rhombohedral ordered Cd0.75Mg0.25S0.5Te0.5 [No. 160] by r2SCAN -> electron effective mass 0.14 m_e
orthorhombic MgLa2O4 [No. 64] by PBEsol -> electron effective mass 1.26 m_e
tetragonal YBiO4 [No. 141] by HSE06 -> electron effective mass 0.32 m_e
monoclinic C30H18 [No. 14], at 4 GPa by r²SCAN+D3(BJ) -> electron effective mass 1.48 m_e